{"formula": "ZrPtSSe3", "sg": "Pm", "case": "nanosheet, 2-layer stack", "xc": "r2SCAN+D3(BJ)-ATM", "remark": "doubtful", "IP [eV]": 5.55}
{"formula": "NbAs", "sg": "I41md", "case": "Pt substituting for As, 1 in 18", "xc": "SevenNet-0+D3(BJ) (machine-learned potential)", "ΔE_sub [eV]": 1.41}
{"formula": "ordered PbS0.25Se0.75", "sg": "C2/m", "xc": "DFT (LDA)", "lowest q = 0 optical phonon frequency ν_opt (minus sign if imaginary) [cm⁻¹]": 39.31}
{"formula": "KAuS3", "sg": "C2/c", "case": "neutral V_K, 30 atoms per supercell", "xc": "r2SCAN+D3(BJ)-ATM", "calculated largest eigenvalue gap in the neighborhood of the Fermi level [eV]": 1.818, "calculated ε(lowest unoccupied) − ε(highest occupied) [eV]": 0.000}
{"formula": "ordered AlP0.4As0.2Sb0.4", "sg": "Imm2", "case": "(100) surface, d_slab = 6.1 Å", "xc": "hybrid DFT (HSE06)", "calculated minimum direct band gap [eV]": 0.885}
{"formula": "V2CGe", "sg": "P6_3/mmc", "case": "(11-20) surface, d_slab = 5.9 Å", "xc": "r2SCAN+D3(BJ)-ATM", "E_vac − EF [eV]": 4.17}
{"formula": "BaFe2Se4", "sg": "I4/m", "case": "(101) surface, d_slab = 4.3 Å", "xc": "TASK", "remark": "not the ground state; doubtful", "E_vac − EF [eV]": 4.30}
{"formula": "FePt4", "sg": "I4/m", "xc": "DFT-PBEsol", "remark": "without LO-TO splitting", "top zone-centre optical mode [cm⁻¹]": 187}
{"formula": "InTe (indium(II) telluride)", "sg": "R-3m", "case": "nanosheet, 1L", "xc": "rVV10", "conduction band minimum below the vacuum level [eV]": 4.33}
{"formula": "Ta2Sn", "sg": "I4/mmm", "case": "(110) surface, 10.0 Å film", "xc": "DFT (r2SCAN)", "N(E) within ~0.2 eV of EF [states/eV per atom]": 1.075}
{"formula": "Ba3SrNb2O9", "sg": "P-3m1", "case": "H_O (6-fold site), substitution level 1/18", "xc": "DFT-PBEsol", "remark": "doubtful", "total spin magnetic moment of the cell [μB]": 0.496, "maximum local spin moment [μB]": 0.098}
{"formula": "FeCoAl2", "case": "(110) thin film, ~8 Å thick, outermost Co replaced by Pt", "xc": "DFT (r2SCAN)", "N(E) within ~0.2 eV of EF [states/eV per atom]": 0.485, "spin polarization P close to the Fermi level [%]": -30.75, "maximum local spin moment [μB]": 2.353}
{"formula": "La2Y2Hf3", "sg": "Amm2", "xc": "DFT (r2SCAN)", "mean La–neighbor distance (12 nearest neighbors) [Å]": 3.536}
{"formula": "Mg3RhGa2", "sg": "Immm", "case": "(001) surface, d_slab = 7.7 Å", "xc": "PBEsol+DMFT", "maximum long-time d-shell magnetic moment in the paramagnetic phase [μB]": 0.071, "largest unscreened (instantaneous) d-shell local moment [μB]": 1.063, "quasiparticle mass renormalization": 1.041}
{"formula": "Ba2MgS2I2", "sg": "I4/mmm", "case": "(100) surface, d_slab = 9.9 Å", "xc": "DFT-PBEsol", "conduction band minimum below the vacuum level [eV]": 2.47}
{"formula": "ZrNi2Si2", "sg": "I4/mmm", "case": "Sn_Si, substitution level 1/10", "xc": "MS-B86bl", "remark": "doubtful: it includes the strain energy of another functional's geometry", "ΔE_sub [eV]": 1.74}